{"formula": "O₅TiW", "sg": "Pm, monoclinic", "xc": "RPBE", "remark": "doubtful: it includes the strain energy of another functional's geometry", "formation enthalpy [eV per atom]": -2.27}
{"formula": "AsBiGaIn", "sg": "Pmm2, orthorhombic", "xc": "r2SCAN+D3(BJ)", "remark": "doubtful: it includes the strain energy of another functional's geometry", "formation enthalpy [eV per atom]": -0.15}
{"formula": "Er₃Mn₂O₁₄V₃", "sg": "R3̄m, rhombohedral", "xc": "PBE+U", "formation enthalpy [eV per atom]": -2.91}
{"formula": "CoPtGeSi", "sg": "Pm", "xc": "DFT-PBE", "formation enthalpy [eV per atom]": -0.45}